1. ordered InSb₀.₂₅P₀.₇₅ in Pm3̄m: r2SCAN density 6.137 g/cm³, mean distance to the nearest neighbour 2.835 Å, lattice constant a 5.671 Å, mean distance from the P site to its 6 nearest neighbours 2.835 Å